α-gallium mononitride, Mn_Ga, charge +2, spin 1, about C3v symmetry, nucleus: Ga with 4 N at 1.94 to 1.95 Å, 5.51 Å from the atom with the most spin, mean of 3 alike by PBEsol on HSE06 geometries -> quadrupole coupling eQVzz/h of ⁶⁹Ga -2.43 MHz, net spin on the atom (in its Voronoi cell) 0.000 electrons